Calculated properties

Within harmonic transition-state theory on RPBE//rev-vdW-DF2, the reaction CH3CH(CH3)OH* → CH3CH(CH2)OH* + H* on Mo(110) precovered with 2.9 (CH3)3CN per nm² (1.75 nm² cell) (remark: may be too fast, as any rise to the separated fragments isn't counted) is found to have a log10 of the reaction probability per collision from the gas (300 °C, if the layer doesn't block it) of -22.5.

Within harmonic transition-state theory on rev-vdW-DF2, RuOF4* → RuF4* + O* on Ru(0001) precovered with 23.6 B/nm² (1.02 nm² surface supercell) (remark: this method missed its lab check on clean surfaces' barriers; the layer has a lower arrangement that the search missed; the surface itself rearranges; the layer rearranges into a higher form than its reference, and a lower one may exist; the search may have missed a lower arrangement of the layer; may be too fast, as any rise to the separated fragments isn't counted; further bonds break past the saddle) is found to have a log10 of the reaction probability per collision from the gas (300 °C) of 0.0.